Computed values

r2SCAN meta-GGA gives NaGdSiS4 (space group Pnma) a computed energy band gap of 2.5 eV.
GW (G0W0 from HSE06) gives Sr2CoH5 (space group I4mm) (start: HSE06) a computed energy band gap of 1.5 eV.